First-principles data

Calculations on the etch step (*Si)SiH(OH)2 + HF(g) + H2O(g) → *SiH + H2O(g) + SiHF(OH)2(g) (HF breaking the last Si-Si back bond, with H2O as the proton's relay) on mono-H-terminated Si(111), one H per top-layer Si (1.15 nm² supercell) with transition-state theory on rev-vdW-DF2//r2SCAN+rVV10 (remark: r2SCAN+rVV10 missed its lab check on barriers; a lower path may exist) yield a log10 of the kinetic constant in s⁻¹ for the adsorbed molecule passing over the barrier at 25 °C of -17.1, a log10 of the kinetic constant in s⁻¹ for the adsorbed molecule passing over the barrier at 250 °C of -4.8 and a log10 of the kinetic constant in s⁻¹ for the adsorbed molecule passing over the barrier at 600 °C of 1.7.
With transition-state theory on rev-vdW-DF2//r2SCAN+rVV10, we obtain for the reaction H* + H* → H2(g) (recombinative desorption) at neighbouring atoms of two dimers in one row (Ge-H and Ge-H) on H-covered Si(001)-2×1, with its top layer of Ge (2.36 nm² cell) (remark: r2SCAN+rVV10 missed its lab check on barriers) a log10 of the rate constant in s⁻¹ at 400 °C of 4.3, a log10 of the rate constant in s⁻¹ at 600 °C of 6.6, a log10 of the rate constant in s⁻¹ at 800 °C of 8.1 and a log10 of the rate constant in s⁻¹ at 1000 °C of 9.1.
With transition-state theory on ωB97M-V//r2SCAN+rVV10, we obtain for the reaction Zr-O-H* + HfCl4 → Zr-O-HfCl3* + HCl (next cycle's ligand exchange; following O-H* + ZrCl4 → O-ZrCl3* + HCl and then O-ZrCl3* + H2O → O-ZrCl2(OH)* + HCl and then O-ZrCl2(OH)* + H2O → O-ZrCl(OH)2* + HCl and then O-ZrCl(OH)2* + H2O → O-Zr(OH)3* + HCl; the grafted Zr is bonded to one O and one OH of the surface) on hydroxylated α-cristobalite SiO2(101) with 4.9 single silanols per nm² (1.63 nm² supercell) (remark: r2SCAN+rVV10 missed its lab check on barriers; a lower path may exist; the products lie above the transition state) a log10[k(100 °C)/s⁻¹], starting from the adsorbed state of -4.3, a log10[k(200 °C)/s⁻¹], starting from the adsorbed state of -0.6, a log10[k(300 °C)/s⁻¹], starting from the adsorbed state of 1.8 and a log10[k(400 °C)/s⁻¹], starting from the adsorbed state of 3.4.